Computed values

Formula  Symmetry  Functional  Remark  K_0 [GPa]
Ba-Ca-Al compound BaCa₂Al  No. 63  MACE-MPA-0 (machine-learned potential)  doubtful: it relaxed to a cell whose proportions differ from the given one's by over 8%  18
inverse perovskite OSnSr₃  -  LDA  -  56
Ti-Al-Ir compound Ti₂Al₃Ir₃  No. 166  r²SCAN  -  191
Ta-Ti-Fe compound TaTi₅Fe₂  No. 115  EAM (force field)  doubtful: the cell is unstable against strain in DFT  135